Simulation summary

When the titanium nitride Ti4N5 [I4/m] is calculated with PBE, the formation energy from the elements is -1.48 eV/atom.
When the indium tantalum sulfide InTaS2 [P63/mmc] is calculated with r2SCAN, the formation energy from the elements is -1.00 eV/atom.
We ran r2SCAN on the magnesium manganese nickel antimonide MgMnNi2Sb2 [I-42d] and found that its formation energy from the elements is -0.40 eV/atom.
We ran r²SCAN+rVV10 on the potassium aluminum selenide KAlSe2 [I4/mcm] and found that its formation energy from the elements is -1.32 eV/atom.